[r2SCAN on r2SCAN+rVV10 geometries] pristine monoclinic HfO2(001), surface O atom (bonded to H and 2 Hf; donating an H bond to S; 0.1 Å above the adsorbate-free surface's top heavy atom) beside reacted H2S (split into SH (on Hf) and H (on O)), adsorbed at an areal density of 0.95/nm² (remark: the surface is metastable, as it has a lower form; other products may be lower): Bader charge of O (ground state) = -1.36 e, Bader charge of O (with the core hole, counting its charge) = -0.83 e
[r2SCAN on r2SCAN+rVV10 geometries] dehydrated amorphous SiO2 with strained, exposed Si sites and 1.4 free OH/nm², surface O atom (bonded to 2 Si, and to Hf of the adsorbate; 0.6 Å below the adsorbate-free surface's top heavy atom) beside intact adsorbed HfCp(NMe2)3, adsorbed at an areal density of 0.69/nm² (remark: one small patch, and a learned potential made the glass; the surface is metastable, as it has a lower form; partly dissociated, with a bond stretched by over 18%): Bader charge of O (ground state) = -1.49 e, Bader charge of O (with the core hole, counting its charge) = -0.89 e
[r2SCAN on r2SCAN+rVV10 geometries] amorphous Al2O3 with 7.2 OH per nm², surface O atom (bonded to 3 Al; accepting an H bond from O; 2.9 Å below the adsorbate-free surface's top heavy atom) beside intact adsorbed AlMe3, coverage 0.90 per nm² (remark: one small patch, and a learned potential made the glass; the surface is metastable, as it has a lower form; at best metastable, as a reacted form is lower; a bond of the surface opens): Bader charge of O (ground state) = -1.63 e, Bader charge of O (with the core hole, counting its charge) = -0.94 e
[r2SCAN on r2SCAN+rVV10 geometries] Si(100)-(2×1), with one F on each dimer atom, O atom (in C7H5CoO2; bonded to C) of reacted CoCp(CO)2 (inserted into a surface Si-Si bond), coverage 0.85 per nm² (remark: other products may be lower): Bader charge of O (ground state) = -1.14 e, Bader charge of O (with the core hole, counting its charge) = -0.69 e, adsorbate's gain of Bader electrons with the core hole (which overstates the charge transfer) = 0.24
[r2SCAN] monoclinic indium gallium zinc oxide (InGaZnO4) (P2/m), nearest-neighbor Ga_Zn–Zn_Ga pair, host with row-type Ga–Zn order, defect in charge state q = 0: Bader charge of O (one atom 2.8 Å from the defect's centre) = -1.31 e, Bader charge of Ga (mean over 2 atoms 2.8 Å from the defect's centre) = 1.92 e, Bader charge of Zn (mean over 2 atoms 2.8 Å from the defect's centre) = 1.33 e, Bader charge of O (mean over 2 atoms 3.4 Å from the defect's centre) = -1.29 e, Bader charge of O (one atom 3.5 Å from the defect's centre) = -1.30 e, Bader charge of Ga (one atom 3.7 Å from the defect's centre) = 1.94 e
[r2SCAN on r2SCAN+rVV10 geometries] bare TiN(100), O atom (in ClMoO2; bonded to Mo, and to Ti of the surface; one of 2 alike) of the adsorbed product of the step MoO2Cl2 → MoO2Cl* + Cl*, coverage 0.86 per nm² (remark: the product may have lower forms): Bader charge of O (ground state) = -1.04 e, Bader charge of O (with the core hole, counting its charge) = -0.71 e, adsorbate's gain of Bader electrons with the core hole (which overstates the charge transfer) = 0.80, range of the initial-state O 1s shifts over the like atoms (highest less lowest) = 0.21 eV
[r2SCAN on r2SCAN+rVV10 geometries] 4H-SiC(0001), with one H on each top Si atom, O atom (in OH; bonded to H, and to Si of the surface; accepting an H bond from O) of reacted O2 (split into 2 × OH (with H from the slab, on Si)), coverage 1.02 per nm² (remark: other products may be lower): Bader charge of O (ground state) = -1.46 e, Bader charge of O (with the core hole, counting its charge) = -0.86 e, adsorbate's gain of Bader electrons with the core hole (which overstates the charge transfer) = 0.20
[r2SCAN] monoclinic zirconium(IV) oxide (P2_1/c), nearest-neighbor C_O–Si_Zr pair, defect charge -2, O site with CN = 4, host d(O–Zr) = 2.15–2.27 Å: Bader charge of O (one atom 2.8 Å from the defect's centre) = -1.29 e, Bader charge of Zr (one atom 2.8 Å from the defect's centre) = 2.56 e, Bader charge of O (one atom 3.2 Å from the defect's centre, the lower in value of 2 sorts there) = -1.36 e, Bader charge of O (one atom 3.2 Å from the defect's centre, the higher in value of 2 sorts there) = -1.30 e, Bader charge of O (one atom 3.4 Å from the defect's centre) = -1.37 e, Bader charge of Zr (one atom 3.5 Å from the defect's centre) = 2.62 e